At the rev-vdW-DF2 level, InB2N2Sb in P3m1 shows a density of states within about 0.2 eV of the Fermi level of 0.127 states/eV per atom. At the AM05 level, delta-tungsten mononitride (biaxially strained by -2.25% in the (0001) plane) shows a density of states within about 0.2 eV of the Fermi level of 0.488 states/eV per atom, a mean Fermi velocity of 7.514 10⁵ m/s, an energy relative to the unstrained cell of 22.85 meV/atom and a mean in-plane stress, positive in tension of -16.87 GPa. According to PBE+D3(BJ), trigonal TiMoS<sub>2</sub>Se<sub>2</sub> in P3m1, trigonal (uniaxial strain ∥ [1-100]: -1.5%) (remark: doubtful) has a density of states within about 0.2 eV of the Fermi level of 0.219 states/eV per atom. According to SCAN, orthorhombic SnGePb in Imm2, orthorhombic has a density of states within about 0.2 eV of the Fermi level of 0.146 states/eV per atom. At the LDA level, a 2D sheet of NbMoS<sub>4</sub> (under an in-plane biaxial strain of +2%) shows a density of states within about 0.2 eV of the Fermi level of 0.441 states/eV per atom, an energy relative to the unstrained cell of 10.28 meV/atom and a mean in-plane stress, positive in tension of 2.967 N/m. According to LDA, CuSe in P4/nmm (-1.5% uniaxial strain along [100]) has a density of states within about 0.2 eV of the Fermi level of 0.664 states/eV per atom and a mean Fermi velocity of 4.829 10⁵ m/s. At the PBEsol level, tetragonal AlGaAs<sub>2</sub> in P4/mmm, tetragonal shows a density of states within about 0.2 eV of the Fermi level of 0.496 states/eV per atom, a mean Fermi velocity of 6.994 10⁵ m/s, a shear modulus (Hill average) of 22.66 GPa, a Young's modulus (Hill average) of 62.54 GPa, an elastic constant C11 of 122.3 GPa and an elastic constant C12 of 91.07 GPa. According to PBE, hexagonal BaCuP in P6<sub>3</sub>/mmc, hexagonal has a density of states within about 0.2 eV of the Fermi level of 0.152 states/eV per atom.